tetragonal Ru2HfSn (space group P4/mmm, tetragonal) was studied in r2SCAN, where its ε2^inter(3 eV) equals 16 and its ε2^inter(5 eV) equals 16.

Within r2SCAN, Nb2GaC (space group R3m) is found to have a ρλ product along the least favorable axis of 39.9 ×10⁻¹⁶ Ω m².

Within r2SCAN+rVV10, monoclinic C7H5ClN2O (space group P2_1/c, monoclinic) is found to have a V/N of 10.2 Å^3/atom.

In2Pa2Se5 (space group Cmce) was studied in r2SCAN+rVV10, where its energy above the hull (EAH) equals 69 meV per atom, its cohesive energy equals 4.78 eV atom⁻¹, its density ρ equals 7.32 g/cc and its formation enthalpy with spin-orbit coupling equals -1.168 eV atom⁻¹.